Simulation summary

WC run on Sr3HfMoO7 [I4mm] (remark: doubtful: it includes the strain energy of another functional's geometry) finished: formation enthalpy = -2.92 eV/atom
DFT (PBE) run on DyFe2Co2B [Cmm2] finished: formation enthalpy = -0.29 eV/atom
DFT-LDA run on Ru4Pt [P-3m1] (remark: doubtful: it includes the strain energy of another functional's geometry) finished: formation enthalpy = 0.04 eV/atom
PET-OMAD-S (machine-learned potential) run on Ta2NbVSi4 [Pmmm] finished: formation enthalpy = -0.32 eV/atom
DFT (r2SCAN) run on ZrS2 (zirconium disulphide) [P21/c] finished: formation enthalpy = -1.77 eV/atom [experiment: ZrS2 (hexagonal, P-3m1): formation enthalpy = -577.4 kJ/mol (298 K)]
DFT (PBEsol) run on PbTiN2 [R-3m] (remark: doubtful: it includes the strain energy of another functional's geometry) finished: formation enthalpy = -0.48 eV/atom
rSCAN run on TlGaAlP3 [Imm2] (remark: doubtful: it includes the strain energy of another functional's geometry) finished: formation enthalpy = -0.36 eV/atom
SevenNet-l3i5 (machine-learned potential) run on ScPb2SbO6 [Fm-3m] finished: formation enthalpy = -1.86 eV/atom
DFT-LDA run on Li4YTaO6 [C2] (remark: doubtful: it includes the strain energy of another functional's geometry) finished: formation enthalpy = -2.95 eV/atom
PET-OMat-S (machine-learned potential) run on NbGe3 [Pm-3n] finished: formation enthalpy = 0.06 eV/atom
revPBE run on KYNiO3 [Imm2] (remark: doubtful: it includes the strain energy of another functional's geometry) finished: formation enthalpy = -1.76 eV/atom
DFT (PBEsol) run on RbTa2O5 [Cmmm] finished: formation enthalpy = -2.69 eV/atom
DFT (r2SCAN) run on magnesium aluminium oxide spinel (remark: doubtful: it includes the strain energy of another functional's geometry) finished: formation enthalpy = -3.32 eV/atom [experiment: formation enthalpy = -2312.9 kJ/mol, or -3.4245 eV/atom (cubic, 298 K)]
MACE-MPA-0 (machine-learned potential) run on SiGe5C2 [P3m1] (remark: doubtful: it includes the strain energy of another functional's geometry) finished: formation enthalpy = 0.52 eV/atom
DFT-LDA run on Sr2ZrTiO6 [Pmm2] (remark: doubtful: it includes the strain energy of another functional's geometry) finished: formation enthalpy = -3.55 eV/atom
DFT (PBE) run on CoNi3Si4 [Pm] finished: formation enthalpy = -0.52 eV/atom
r2SCAN+rVV10 run on Cu2CoPtAl4 [Cmmm] (remark: doubtful: it includes the strain energy of another functional's geometry) finished: formation enthalpy = -0.53 eV/atom
rev-vdW-DF2 run on MoReS4 [P-6m2] finished: formation enthalpy = -0.71 eV/atom
DFT (PBE) run on Ti3CoPd2Ge3 [Amm2] finished: formation enthalpy = -0.64 eV/atom
DFT (PBEsol) run on SnGe2SiO8 [C2/m] finished: formation enthalpy = -1.99 eV/atom
DFT-LDA run on Cd3SSeTe [Cm] (remark: doubtful: it includes the strain energy of another functional's geometry) finished: formation enthalpy = -0.46 eV/atom
DFT (r2SCAN) run on Bi3AlO6 [R3] (remark: doubtful: it includes the strain energy of another functional's geometry) finished: formation enthalpy = -1.61 eV/atom
SevenNet-l3i5 (machine-learned potential) run on La3Al [Pm-3m] finished: formation enthalpy = -0.21 eV/atom
DFT (PBE) run on PbSi5C3Ge3 [P3m1] (remark: doubtful: it includes the strain energy of another functional's geometry) finished: formation enthalpy = 0.47 eV/atom
LAK run on Zr3Ti3In2C2 [P-4m2] (remark: doubtful: it includes the strain energy of another functional's geometry) finished: formation enthalpy = -0.55 eV/atom
SevenNet-0 (machine-learned potential) run on Mg6HgSn [P4/mmm] finished: formation enthalpy = -0.13 eV/atom
DFT (PBE) run on ε-oxovanadium(V) phosphate [Cc] (remark: doubtful: it includes the strain energy of another functional's geometry) finished: formation enthalpy = -2.15 eV/atom [experiment: VPO5 (phase not stated): formation enthalpy = -1658.5 kJ/mol (298 K)]
rSCAN run on TiTa2NbAl12 [Pmmm] (remark: doubtful: it includes the strain energy of another functional's geometry) finished: formation enthalpy = -0.42 eV/atom
DFT (PBEsol) run on glaserite-type K3NaSe2O8 [P-3m1] finished: formation enthalpy = -1.45 eV/atom
revTPSS run on BiAlO3 [R3m] finished: formation enthalpy = -2.20 eV/atom
DFT (PBEsol) run on TaGaP [P-62m] finished: formation enthalpy = -0.26 eV/atom
DFT (PBE) run on GeHgTe2 [R-3m] finished: formation enthalpy = -0.05 eV/atom